DFT results

Within LAK on r2SCAN geometries, an In atom (with a share of the trapped electrons; neighbours O at 2.09, 2.10, 2.30 and 2.31 Å; nearest metal In at 2.74 Å; 2.71 Å from the defect) at interstitial H (charge -1; as a hydroxyl; nearest metals Zn at 2.5 Å, In at 2.7 Å, In at 2.7 Å, Zn at 3.1 Å and In at 3.3 Å) in underdense amorphous InGaZnO4 of density 5.24 g/cm³ (remark: such values missed their lab check, which had only other elements; a learned potential made the glass; it may ionize in a larger cell; metals trap two of the electrons, and in HSE06 such forms are almost never as stable as charge +1; includes a lasting rearrangement of the glass) is found to have a ¹¹⁵In NMR quadrupolar coupling parameter C_Q of -313 MHz and an EFG tensor asymmetry of 0.61.